According to ωB97M-V//ωB97X-D3(BJ), gaseous MoSCl2 (name: dichlorosulfidomolybdenum) has a S(3p) character of the attached electron's orbital at the anion's equilibrium geometry of 49 %, a Mo(4d) character of the attached electron's orbital at the anion's equilibrium geometry of 44 % and an RMS orbital radius of the additional electron in the relaxed negative ion of 1.8 Å.